Simulation summary

wurtzite OZn (P63mc, No. 186), defect pair of Al incorporated on the Zn sublattice and a Zn monovacancy, q = +1, S = 1, approx. Cs point group by DD-PBE0 on HSE06 geometries → integrated spin density summed over all Al sites 0.00 electrons, integrated spin density summed over all O sites 1.95 electrons, integrated spin density summed over all Zn sites 0.05 electrons
α-Al2O3 (R-3c), vacancy of Al, charge 0, spin 3/2, about C3 symmetry by DFT-HSE06 (remark: the ground state is unsure) → integrated spin density summed over all Al sites -0.04 electrons, integrated spin density summed over all O sites 3.04 electrons
wurtzite AlN (P63mc), interstitial H next to interstitial N, charge +1, spin 1/2, about C1 symmetry by DD-PBE0 on HSE06 geometries → integrated spin density summed over all Al sites 0.05 electrons, integrated spin density summed over all H sites 0.01 electrons, integrated spin density summed over all N sites 0.94 electrons
hafnon (HfO4Si), Al incorporated on the Si sublattice, spin-1/2 center with charge 0, near-Cs symmetry by PBEsol on HSE06 geometries (remark: a lower, rearranged state exists) → integrated spin density summed over all Al sites -0.01 electrons, integrated spin density summed over all Hf sites -0.03 electrons, integrated spin density summed over all O sites 1.04 electrons, integrated spin density summed over all Si sites -0.01 electrons
HfZrO4 (Pc), Al on Hf's site, polar orthorhombic phase, Hf and Zr in alternate (001) planes, charge +1, spin 1, about C1 symmetry by r²SCAN on HSE06 geometries (remark: a lower, rearranged state exists) → integrated spin density summed over all Al sites -0.01 electrons, integrated spin density summed over all Hf sites -0.03 electrons, integrated spin density summed over all O sites 2.06 electrons, integrated spin density summed over all Zr sites -0.03 electrons
wurtzite GaN, defect pair of Al incorporated on the Ga sublattice and a Ga monovacancy, Q = -1, S = 1, ~C1 by DFT-HSE06 → integrated spin density summed over all Al sites 0.00 electrons, integrated spin density summed over all Ga sites -0.03 electrons, integrated spin density summed over all N sites 2.03 electrons
alpha-quartz SiO2 (P3221), Al on Si's site next to a vacancy of O, charge 0, spin 1/2, about C1 symmetry by r²SCAN on HSE06 geometries (remark: this charge is never the stable one) → integrated spin density summed over all Al sites 0.15 electrons, integrated spin density summed over all O sites 0.28 electrons, integrated spin density summed over all Si sites 0.57 electrons
diamond cubic Si (Fd-3m), Al on Si's site next to a vacancy of Si, charge -2, spin 1/2, about C2h symmetry by PBEsol on HSE06 geometries → integrated spin density summed over all Al sites 0.03 electrons, integrated spin density summed over all Si sites 0.97 electrons
argutite (GeO2), Al incorporated on the Ge sublattice, spin-1/2 center with charge 0, near-Cs symmetry by DD-PBE0 on HSE06 geometries → integrated spin density summed over all Al sites -0.01 electrons, integrated spin density summed over all Ge sites -0.02 electrons, integrated spin density summed over all O sites 1.03 electrons